First-principles data

MnHfO3 (space group R3c), double counting: following, kelvin: 600
functional: PBEsol+DMFT at 600 K, paramagnetic
gap of the paramagnet by DMFT: 4.7 eV
paramagnet's largest lasting local moment along one axis by DMFT: 4.8 μB
largest instantaneous local moment along one axis by DMFT: 4.85 μB

Cs3CoBr5 (space group I4/mcm), double counting: following, kelvin: 600
functional: PBEsol+DMFT at 600 K, paramagnetic
gap of the paramagnet by DMFT: 3.4 eV
paramagnet's largest lasting local moment along one axis by DMFT: 2.9 μB
largest instantaneous local moment along one axis by DMFT: 2.89 μB

spinel HgCr2O4, double counting: following, kelvin: 600
functional: PBEsol+DMFT at 600 K, paramagnetic
gap of the paramagnet by DMFT: 1.8 eV
paramagnet's largest lasting local moment along one axis by DMFT: 2.9 μB
largest instantaneous local moment along one axis by DMFT: 3.07 μB

NaMnTiBr6 (space group P312), double counting: following, kelvin: 600
functional: PBEsol+DMFT at 600 K, paramagnetic
gap of the paramagnet by DMFT: 0.7 eV
paramagnet's largest lasting local moment along one axis by DMFT: 4.8 μB
largest instantaneous local moment along one axis by DMFT: 4.86 μB

MnRuO3 (space group R-3), double counting: following, kelvin: 600
functional: PBEsol+DMFT at 600 K, paramagnetic
gap of the paramagnet by DMFT: 0.4 eV
paramagnet's largest lasting local moment along one axis by DMFT: 4.7 μB
largest instantaneous local moment along one axis by DMFT: 4.77 μB

tetragonal spinel NiCr2O4, double counting: following, kelvin: 600
functional: PBEsol+DMFT at 600 K, paramagnetic
gap of the paramagnet by DMFT: 2.5 eV
paramagnet's largest lasting local moment along one axis by DMFT: 2.9 μB
largest instantaneous local moment along one axis by DMFT: 3.06 μB
measured: NiCr2O4 (spinel, Fd-3m): optical gap = 1.8 eV (ceramic, 298 K, UV-Vis absorption)

BaMnO2 (space group P4/mmm), double counting: following, kelvin: 600
functional: PBEsol+DMFT at 600 K, paramagnetic
gap of the paramagnet by DMFT: 0.0 eV
paramagnet's largest lasting local moment along one axis by DMFT: 4.5 μB
largest instantaneous local moment along one axis by DMFT: 4.60 μB

beta-MnO2, double counting: following, kelvin: 600
functional: PBEsol+DMFT at 600 K, paramagnetic
gap of the paramagnet by DMFT: 1.6 eV
paramagnet's largest lasting local moment along one axis by DMFT: 2.9 μB
largest instantaneous local moment along one axis by DMFT: 3.12 μB
measured: MnO2 (pyrolusite, P42/mnm): band gap = 0.25 eV

ScCr(BO3)2 (space group R-3), double counting: following, kelvin: 600
functional: PBEsol+DMFT at 600 K, paramagnetic
gap of the paramagnet by DMFT: 2.9 eV
paramagnet's largest lasting local moment along one axis by DMFT: 3.0 μB
largest instantaneous local moment along one axis by DMFT: 3.10 μB

CrC2O4 (space group C2/m), double counting: following, kelvin: 600
functional: PBEsol+DMFT at 600 K, paramagnetic
gap of the paramagnet by DMFT: 2.4 eV
paramagnet's largest lasting local moment along one axis by DMFT: 3.9 μB
largest instantaneous local moment along one axis by DMFT: 3.99 μB

CaCoF4 (space group I4_1/a), double counting: following, kelvin: 600
functional: PBEsol+DMFT at 600 K, paramagnetic
gap of the paramagnet by DMFT: 7.7 eV
paramagnet's largest lasting local moment along one axis by DMFT: 2.9 μB
largest instantaneous local moment along one axis by DMFT: 2.95 μB

Mn2Ge3O8 (space group C2/m), double counting: following, kelvin: 600
functional: PBEsol+DMFT at 600 K, paramagnetic
gap of the paramagnet by DMFT: 3.9 eV
paramagnet's largest lasting local moment along one axis by DMFT: 4.9 μB
largest instantaneous local moment along one axis by DMFT: 4.88 μB